DFT results

[r2SCAN+D4] Al2CF2 [P3m1]: E_f = -1.68 eV atom⁻¹